Simulation summary

- elementary step CHCHC* → CHC* + CH* on the Co/Si termination of CoSi(100) in the presence of 16.2 preadsorbed Si atoms/nm², surface cell area 1.17 nm²: rev-vdW-DF2 (remark: this method missed its lab check on clean surfaces' barriers; the surface itself rearranges; the layer rearranges into a lower form than its reference; the layer is metastable; only an estimate, as no saddle converged) activation barrier from the adsorbed reactant 1.55 eV, reverse activation barrier from the separately adsorbed products 2.13 eV, energy of the transition state less that on the clean surface, both relative to the gas -1.11 eV
- hexagonal palladium silicide [P$\bar{6}$2m], DFT-r2SCAN optimised crystal structure: r2SCAN + Boltzmann transport with a constant relaxation time (remark: this method missed its lab check on Hall coefficients for a constant mean free path; the mean Hall coefficient's sign depends on the scattering that is assumed) ordinary weak-field Hall coefficient at 295 K (negative if electron-like) (field along a) 2.38 ×10⁻¹⁰ m³/C, ordinary weak-field Hall coefficient at 295 K (negative if electron-like) (field along c) -6.81 ×10⁻¹⁰ m³/C, ordinary weak-field Hall coefficient at 295 K (negative if electron-like) (averaged over directions) -0.683 ×10⁻¹⁰ m³/C
- Ag [Fm-3m], free-standing 4.98 nm thick (111) film, 21 atomic layers, 300 K, current along [10-1], by projection on atomic spheres: r²SCAN share of the ballistic conductance carried by surface states (over 75% of their weight within 5 Å of the surface) 0.0 %
- amorphous In-Ga-Zn-O (In:Ga:Zn = 2:1:1), In atom (bonded to 6 O; 3.39 Å from the defect) at interstitial H (charge -1; as H on metal; nearest metals In at 1.8 Å, In at 1.9 Å, Ga at 2.8 Å, In at 3.4 Å and Ga at 3.5 Å): LAK on r2SCAN geometries (remark: such values missed their lab check, which had only other elements; a learned potential made the glass; usually not the lowest form at this charge) quadrupole coupling C_Q of ¹¹⁵In 218 MHz
- Si(100)-(2×1), with one Cl on each dimer atom, etch step (*O)2(*SiCl)SiCl + HCl(g) → (*O)(*SiCl)SiCl2 + *OH (HCl breaking the Si-O back bond; O inserted in two of its back bonds), 1.18 nm² cell: transition-state theory on HSE06-D3(BJ)//r2SCAN+rVV10 (remark: r2SCAN+rVV10 missed its lab check on barriers) log10 of the rate of crossing the barrier in s⁻¹ (from the gas at 1 Torr, per free site, 25 °C) -20.1, log10 of the rate of crossing the barrier in s⁻¹ (from the gas at 1 Torr, per free site, 250 °C) -10.3, log10 of the rate of crossing the barrier in s⁻¹ (from the gas at 1 Torr, per free site, 600 °C) -5.0, log10 of the rate constant of crossing the barrier in s⁻¹ (from the adsorbed state, 25 °C) -14.5, log10 of the rate constant of crossing the barrier in s⁻¹ (from the adsorbed state, 250 °C) -3.9
- low-density amorphous InGaZnO$_{4}$ (4.75 g/cm³), O atom (neighbours Zn at 1.92 Å (which has 4 O), In at 2.00 Å (4 O), In at 2.08 Å (5 O); 2.39 Å from the defect) at an O vacancy (charge +2; the missing O was bonded to 3 In; nearest metals In at 2.4 Å, In at 2.6 Å, In at 2.9 Å, Zn at 3.1 Å and In at 4.0 Å): LAK with a full core hole on r2SCAN geometries (remark: such values missed their lab check; a learned potential made the glass) shift of the onset of the O K-edge absorption (relative to the same atom without the defect) -0.86 eV, shift of the centroid of the O K-edge absorption (relative to the same atom without the defect) -0.38 eV
- Pca2_1 HfO$_{2}$:Al with 6.25% Al on the cation sublattice and 1.56% compensating plus 1.56% uncompensated V_O on the O sublattice, cell and ions relaxed to zero stress, single Hf$_{30}$Al$_{2}$O$_{62}$ SQS cell: HSE06 on r2SCAN+rVV10 geometries (remark: not checked against measurements) theoretical band gap (counting any defect levels) 2.41 eV
- a free-standing (001) film of 6 cation layers cut from monoclinic (P21/c) ZrO2, 1×2 cell, bare: r2SCAN+rVV10 (remark: the same calculation in HSE06 missed its lab check; the k-mesh can miss a band edge) ionisation energy (from the bulk band edge, mean of both faces) 7.91 eV
- bare C54-TiSi2(001): PBEsol on r2SCAN+rVV10 geometries (remark: the thin slab distorts; the surface is metastable, as it has a lower form) work function 3.84 eV
- subsurface interstitial O under the Cu(100) surface, 1.7 O atoms/nm², most stable site up to 2.15 Å deep: BEEF-vdW on rescaled rev-vdW-DF2 geometries (remark: the same calculation in rev-vdW-DF2 missed its lab check on pure metals) absorption energy (O taken from gaseous H2O minus H2, negative if exothermic) 2.61 eV, energy relative to O on the surface 2.15 eV
- Cl⁻ formation from gaseous ZrCl$_{3}$(NCO) by electron-induced ion-pair dissociation, leaving ZrCl$_{2}$(NCO)⁺: PBE0-D3(BJ)//ωB97X-D3(BJ) (remark: not checked against measurements) thermochemical threshold energy at 0 K 8.98 eV
- clean (110) surface of molybdenum, reaction Mo(PhEt)2 → C16H19Mo* + H* (by C-H scission; Mo(PhEt)2 = bis(ethylbenzene)molybdenum) at a full inhibitor layer of butanethiol (bound by BuSH → C4H9S* + ½ H2; 5.9 per nm²), in-plane cell area 1.54 nm², pressure of the gas 10 Pa: transition-state theory on rev-vdW-DF2//r2SCAN+rVV10 (remark: not checked against measurements; a structure isn't fully relaxed; from a constrained structure, not a true saddle; the inhibitors move aside, over an unknown barrier; with estimated vibrations) log10 of the reaction probability per collision (250 °C) -46.2